Task: estimate the r2SCAN result for a neutral copper monovacancy in KCu₄AsS₄ (P2₁, No. 4).
Answer: change in net magnetic moment per vacancy 0.00 Bohr magnetons

Q: What does r2SCAN+rVV10 give for KYHgSe₃ (Cmcm, No. 63)?
A: The formation energy per atom is -1.42 eV/atom.